Simulation summary

[r²SCAN+D3(BJ)] As4Te3 [R-3m], at 1.5 GPa (remark: without LO-TO splitting): highest-frequency Γ mode without LO–TO splitting = 231 cm^-1
[PET-OMat-S (machine-learned potential)] ordered Ba0.8Ca0.2Te [R-3m] (remark: without LO-TO splitting): highest-frequency Γ mode without LO–TO splitting = 175 cm^-1
[DFT-HSE06] KCoSe2 [R3m] (remark: without LO-TO splitting): highest-frequency Γ mode without LO–TO splitting = 295 cm^-1
[DFT-r2SCAN] ZrCuGe [P6_3/mmc] (remark: without LO-TO splitting): highest-frequency Γ mode without LO–TO splitting = 276 cm^-1